{"compound": "polar Pca2₁ phase of Hf0.5Zr0.5O2 with 6.25 cat.% Ba and 6.25 cat.% W", "system": "0 GPa, Hf14Zr14Ba2W2O64 quasirandom supercell, single configuration", "method": "r2SCAN+rVV10", "average dynamical charge of Ba, Born (transverse) [e]": 2.91, "average dynamical charge of Hf, Born (transverse) [e]": 5.28, "average dynamical charge of Zr, Born (transverse) [e]": 5.37, "average dynamical charge of W, Born (transverse) [e]": 6.71, "average dynamical charge of O, Born (transverse) [e]": -2.63}